Computed values

Crystal & Symmetry & Case & Theory & Remark & Result \\
\hline
YScIn₆ & P4/mmm & - & PET-MAD-S 1.6 (machine-learned potential) & - & elastic constant C44 27.21 GPa; ν (Hill average) 0.311; polycrystalline longitudinal elastic wave velocity vl 3.465 km s⁻¹; transverse acoustic velocity vT in polycrystalline form 1.815 km s⁻¹; Debye temperature ΘD from the average sound velocity 210.9 K \\
tungsten(VI) oxide (WO₃) & Pm-3m & P = 20 GPa & PBEsol & doubtful & direction-averaged hole mass mh (harmonic mean) 1.614 m0 \\
corundum-type Mg4Ta2O9 & P-3c1 & - & LDA & - & calculated direct band gap 4.211 eV \\
Ba₃CaHf₂S₈ & P-3m1 & - & TPSS & - & me* 0.46 m0 \\